Simulation summary

Calculations on the reaction AlMe2* → AlMe* + Me* (further dissociation; following AlMe3 → AlMe2* + Me*; the grafted Al is bonded to two O of the surface) on bare HfO2(-111) (monoclinic) (1.31 nm² cell) with rev-vdW-DF2//r2SCAN+rVV10 (remark: not checked against measurements) yield a reaction energy of 0.84 eV and a reaction energy (to the product, at the best site found) of 0.74 eV.
With r2SCAN+rVV10//rev-vdW-DF2, we obtain for the loss of one H atom from adsorbed CH2CNH to the Hf/N-terminated HfN(100) surface, leaving CH2CN* and H* (remark: not checked against measurements) a reaction energy (each species adsorbed separately) of -0.55 eV.